Simulation summary

an extra Y atom in hydrogenated amorphous silicon carbide (SiC:H) with 42% H, mean over cells' lowest sites / PBEsol on r2SCAN geometries (remark: not checked against measurements; the glass is a bond-switching model; charge or spin leaves the guest in some cells) / E(+1/0) - E_VBM 1.57 eV